Calculated properties

Mn4WHf (P-3m1) | DFT (PBEsol) | C33 416.4 GPa | C44 86.83 GPa | Poisson's ratio (Voigt–Reuss–Hill average) 0.350 | polycrystalline longitudinal sound velocity 5.539 km/s | aggregate shear-wave velocity VS 2.663 km/s | Debye temperature from elastic constants 381.8 K
MgLi2SiTe4 (I-42m) | DFT (PBEsol) | C33 33.94 GPa | C44 10.01 GPa | Poisson's ratio (Voigt–Reuss–Hill average) 0.350 | polycrystalline longitudinal sound velocity 3.233 km/s | aggregate shear-wave velocity VS 1.555 km/s | Debye temperature from elastic constants 167.9 K
ScCdPS (R3m), using the CdInPS cell parameters | DFT (PBEsol) | C33 94.61 GPa | C44 9.22 GPa | Poisson's ratio (Voigt–Reuss–Hill average) 0.408 | polycrystalline longitudinal sound velocity 4.620 km/s | aggregate shear-wave velocity VS 1.823 km/s | Debye temperature from elastic constants 209.9 K
Pd3MnTi4 (P4/mmm) | hybrid DFT (HSE06) | C33 220.6 GPa | C44 52.35 GPa | Poisson's ratio (Voigt–Reuss–Hill average) 0.391 | polycrystalline longitudinal sound velocity 5.312 km/s | aggregate shear-wave velocity VS 2.246 km/s | Debye temperature from elastic constants 307.6 K
CuW2Ta2 (I4/mmm) | DFT (r2SCAN) | C33 297.0 GPa | C44 93.70 GPa | Poisson's ratio (Voigt–Reuss–Hill average) 0.348 | polycrystalline longitudinal sound velocity 4.590 km/s | aggregate shear-wave velocity VS 2.214 km/s | Debye temperature from elastic constants 294.4 K
Tl3ClBr2 (P-3m1) | DFT (r2SCAN) | C33 23.34 GPa | C44 13.37 GPa | Poisson's ratio (Voigt–Reuss–Hill average) 0.354 | polycrystalline longitudinal sound velocity 2.157 km/s | aggregate shear-wave velocity VS 1.025 km/s | Debye temperature from elastic constants 104.0 K
Cu2Hf2GeSiSb2 (P-4m2) | hybrid DFT (HSE06) | C33 127.0 GPa | C44 63.40 GPa | Poisson's ratio (Voigt–Reuss–Hill average) 0.268 | polycrystalline longitudinal sound velocity 4.465 km/s | aggregate shear-wave velocity VS 2.515 km/s | Debye temperature from elastic constants 315.8 K
PdNa2Br6 (R-3) | DFT (LDA) | C33 36.34 GPa | C44 15.28 GPa | Poisson's ratio (Voigt–Reuss–Hill average) 0.345
CaMgGa2Al (I-4m2) | DFT (PBEsol) | C33 132.8 GPa | C44 46.69 GPa | Poisson's ratio (Voigt–Reuss–Hill average) 0.198 | polycrystalline longitudinal sound velocity 5.547 km/s | aggregate shear-wave velocity VS 3.403 km/s | Debye temperature from elastic constants 408.2 K
CdMgS2 (P-4m2), using the MgCdSe2 cell parameters | DFT (PBEsol) | C33 46.98 GPa | C44 26.36 GPa | Poisson's ratio (Voigt–Reuss–Hill average) 0.236 | polycrystalline longitudinal sound velocity 4.325 km/s | aggregate shear-wave velocity VS 2.543 km/s | Debye temperature from elastic constants 279.6 K
GaZn2AuBa (I4mm) | DFT (r2SCAN) | C33 80.22 GPa | C44 25.82 GPa | Poisson's ratio (Voigt–Reuss–Hill average) 0.371 | polycrystalline longitudinal sound velocity 3.213 km/s | aggregate shear-wave velocity VS 1.454 km/s | Debye temperature from elastic constants 173.6 K
beta-zirconium nitride bromide | DFT (LDA) | C33 50.42 GPa | C44 12.71 GPa | Poisson's ratio (Voigt–Reuss–Hill average) 0.293
IrMgCsCl6 (P312) | DFT (PBEsol) | C33 26.87 GPa | C44 6.63 GPa | Poisson's ratio (Voigt–Reuss–Hill average) 0.311 | polycrystalline longitudinal sound velocity 2.975 km/s | aggregate shear-wave velocity VS 1.557 km/s | Debye temperature from elastic constants 168.0 K
CdHg2Zn2S5 (R3m) | DFT (r2SCAN) | C33 122.2 GPa | C44 16.99 GPa | Poisson's ratio (Voigt–Reuss–Hill average) 0.358 | polycrystalline longitudinal sound velocity 3.975 km/s | aggregate shear-wave velocity VS 1.870 km/s | Debye temperature from elastic constants 219.8 K
AuVTi2 (P42/mmc) | DFT (PBEsol) | C33 349.8 GPa | C44 82.81 GPa | Poisson's ratio (Voigt–Reuss–Hill average) 0.272 | polycrystalline longitudinal sound velocity 5.610 km/s | aggregate shear-wave velocity VS 3.142 km/s | Debye temperature from elastic constants 419.9 K
NbHf4S8Te2 (P3m1) | rVV10 | C33 44.50 GPa | C44 10.40 GPa | Poisson's ratio (Voigt–Reuss–Hill average) 0.242
LiMgP (P4/nmm) | DFT (r2SCAN) | C33 120.7 GPa | C44 61.62 GPa | Poisson's ratio (Voigt–Reuss–Hill average) 0.179 | polycrystalline longitudinal sound velocity 7.683 km/s | aggregate shear-wave velocity VS 4.803 km/s | Debye temperature from elastic constants 626.6 K
W4C3 (R-3m) | DFT (PBEsol) | C33 548.9 GPa | C44 158.9 GPa | Poisson's ratio (Voigt–Reuss–Hill average) 0.309 | polycrystalline longitudinal sound velocity 5.793 km/s | aggregate shear-wave velocity VS 3.044 km/s | Debye temperature from elastic constants 453.2 K
W3Si2 (P4/mbm) | hybrid DFT (HSE06) | C33 370.3 GPa | C44 175.5 GPa | Poisson's ratio (Voigt–Reuss–Hill average) 0.337 | polycrystalline longitudinal sound velocity 5.393 km/s | aggregate shear-wave velocity VS 2.677 km/s | Debye temperature from elastic constants 369.5 K
Ga4SbP3 (P63mc) | DFT (PBEsol) | C33 166.9 GPa | C44 36.69 GPa | Poisson's ratio (Voigt–Reuss–Hill average) 0.246 | empirically predicted hardness HV 6.815 GPa | polycrystalline longitudinal sound velocity 5.361 km/s | aggregate shear-wave velocity VS 3.111 km/s
Cr6HfP4 (P-6m2) | hybrid DFT (HSE06) | C33 348.5 GPa | C44 126.7 GPa | Poisson's ratio (Voigt–Reuss–Hill average) 0.371 | polycrystalline longitudinal sound velocity 6.681 km/s | aggregate shear-wave velocity VS 3.025 km/s | Debye temperature from elastic constants 443.4 K
AgHfSi2 (P4/nmm) | DFT (r2SCAN) | C33 169.8 GPa | C44 81.29 GPa | Poisson's ratio (Voigt–Reuss–Hill average) 0.256 | polycrystalline longitudinal sound velocity 5.182 km/s | aggregate shear-wave velocity VS 2.969 km/s | Debye temperature from elastic constants 384.8 K
Sn2InLa6 (P-62m) | DFT (PBEsol) | C33 51.25 GPa | C44 16.12 GPa | Poisson's ratio (Voigt–Reuss–Hill average) 0.365 | polycrystalline longitudinal sound velocity 3.118 km/s | aggregate shear-wave velocity VS 1.435 km/s | Debye temperature from elastic constants 151.7 K
SnHfS4 (P-3m1), using the HfTiS4 cell parameters | rVV10 | C33 69.44 GPa | C44 14.39 GPa | Poisson's ratio (Voigt–Reuss–Hill average) 0.283
ZnLi3Ir8Ge4 (I4/mmm), using the Co8Li3ZnGe4 cell parameters | DFT (PBEsol) | C33 757.7 GPa | C44 162.8 GPa | Poisson's ratio (Voigt–Reuss–Hill average) 0.323 | polycrystalline longitudinal sound velocity 6.202 km/s | aggregate shear-wave velocity VS 3.174 km/s | Debye temperature from elastic constants 474.8 K
Pd2NiSn (P4/mmm) | DFT (PBEsol) | C33 259.1 GPa | C44 84.70 GPa | Poisson's ratio (Voigt–Reuss–Hill average) 0.322 | polycrystalline longitudinal sound velocity 5.021 km/s | aggregate shear-wave velocity VS 2.574 km/s | Debye temperature from elastic constants 350.5 K
TiTlBr6 (R-3) | DFT (PBEsol) | C33 36.69 GPa | C44 12.56 GPa | Poisson's ratio (Voigt–Reuss–Hill average) 0.263 | polycrystalline longitudinal sound velocity 2.498 km/s | aggregate shear-wave velocity VS 1.416 km/s | Debye temperature from elastic constants 152.3 K
ScInB2N4 (I-42m) | DFT (r2SCAN) | C33 473.4 GPa | C44 24.06 GPa | Poisson's ratio (Voigt–Reuss–Hill average) 0.373 | polycrystalline longitudinal sound velocity 7.717 km/s | aggregate shear-wave velocity VS 3.473 km/s | Debye temperature from elastic constants 545.7 K
FeTi3Te6 (R-3) | DFT (PBEsol) | C33 126.3 GPa | C44 75.55 GPa | Poisson's ratio (Voigt–Reuss–Hill average) 0.209 | polycrystalline longitudinal sound velocity 4.357 km/s | aggregate shear-wave velocity VS 2.642 km/s | Debye temperature from elastic constants 309.9 K
Cs4RbAuO2S (P4/mmm) | DFT (r2SCAN) | C33 56.88 GPa | C44 5.88 GPa | Poisson's ratio (Voigt–Reuss–Hill average) 0.327 | polycrystalline longitudinal sound velocity 2.764 km/s | aggregate shear-wave velocity VS 1.400 km/s | Debye temperature from elastic constants 141.7 K
BeCaNH (P3m1) | hybrid DFT (HSE06) | C33 98.56 GPa | C44 83.37 GPa | Poisson's ratio (Voigt–Reuss–Hill average) 0.254 | polycrystalline longitudinal sound velocity 7.783 km/s | aggregate shear-wave velocity VS 4.471 km/s | Debye temperature from elastic constants 681.8 K
CdCu2Sr2O2Se2 (I4/mmm), using the Sr2Cu2ZnO2Se2 cell parameters | DFT (PBEsol) | C33 118.5 GPa | C44 22.16 GPa | Poisson's ratio (Voigt–Reuss–Hill average) 0.347 | polycrystalline longitudinal sound velocity 4.917 km/s | aggregate shear-wave velocity VS 2.382 km/s | Debye temperature from elastic constants 313.6 K